Simulation summary

triclinic C10H10OS in P-1 by DFT-HSE06 => theoretical band gap 4.76 eV
monoclinic Sr2MnBr6 in P21/c by DFT-HSE06 => theoretical band gap 4.77 eV
Rb2Ni3RhF12 in R-3m by DFT-HSE06 => theoretical band gap 0.00 eV
NpO3 in I4/mcm by r2SCAN+U => theoretical band gap 2.18 eV